DFT results

When Ni23Ge6Se4 (C222) is calculated with r2SCAN meta-GGA (remark: the magnetic order is undecided), the magnetic moment is 0.00 μB per atom.